First-principles data

Task: estimate the rev-vdW-DF2 result for CH3C(CH3)CH3(a) → CH3C(CH2)CH3(a) + H(a) on the (110) face of CsCl-prototype RuSi terminated by both Ru and Si (remark: this method missed its lab check).
Answer: activation barrier relative to the adsorbed reactant 0.50 eV

Q: What does r²SCAN + spin-orbit coupling + Boltzmann transport with a constant mean free path give for B19 WIr (Pmma) (r2SCAN-relaxed structure, b < a < c) (remark: not checked against measurements)?
A: The orbital MR (B ⊥ I, Bλ = 100 T nm, three-axis average) is 0.92 %, the orbital MR (B ⊥ I, Bλ = 1000 T nm, three-axis average) is 25 %, the orbital contribution to the longitudinal magnetoresistance at Bλ = 100 T nm, averaged over x, y and z is 0.15 % and the orbital contribution to the longitudinal magnetoresistance at Bλ = 1000 T nm, averaged over x, y and z is 4.0 %.

Q: What does PBEsol on r²SCAN geometries give for the recoil ejection of N from the surface of rearranged form of bare β-Si3N4(0001) (kick 50° from the outward normal at a random open azimuth to the N atom, which has 2 N-Si bonds to the surface and is outermost, 1.50 nm² cell at 0 K) (remark: not checked against measurements)?
A: The neutral N removal energy at frozen geometry is 8.00 eV.

Task: estimate the r²SCAN-D4//ωB97X-D3(BJ) result for the gas-phase dissociative ionization e⁻ + BCl(OiPr) → BCl + OiPr⁺ (rearranged) + 2 e⁻ (remark: not checked against measurements).
Answer: 0 K thermochemical threshold energy 10.11 eV

Task: estimate the HSE06-D3(BJ)//r²SCAN+rVV10 with a ωB97M-V cluster correction result for the etch step (*Si)(*SiH)SiF2 + HCl(g) → (*SiH)SiClF2 + *SiH (HCl breaking the Si-Si back bond; once the site has reacted with 1 HF) on H-terminated Si(110) (one H per surface Si atom) (1.25 nm² supercell) (remark: not checked against measurements).
Answer: adsorption energy ΔE_ads of the unreacted species (more negative = more strongly bound) -0.22 eV and relative energy of the product (separated reactants = 0) -1.57 eV

Q: What does DFT-PBEsol give for O in an interstitial position in α-gallium nitride (q = -2)?
A: The smallest eigenvalue of the on-site force-constant matrix of O is 13.2 eV/Å², the middle eigenvalue of the on-site force-constant matrix of O is 20.2 eV/Å² and the O self-force constant along the stiffest principal axis is 20.2 eV/Å².

Q: What does r²SCAN+rVV10//rev-vdW-DF2 give for a hexagonal MoSi2(10-11) slab with a layer of Mo adatoms on its Si-terminated surface (1.07 nm² surface supercell) (remark: not checked against measurements)?
A: The mean energy of formation per adsorbate from Mo(s) at 0.9 per nm² is 1.01 eV.

Task: estimate the DFT-r2SCAN result for an O–O defect pair (O_i–O_i) in alpha-quartz silica (q = -2).
Answer: Bader charge on a single O atom at 3.4 Å from the defect centre -1.61 e, mean Bader charge on 3 O atoms at 3.5 Å from the defect centre -1.61 e and Bader charge on a single O atom at 4.7 Å from the defect centre -1.60 e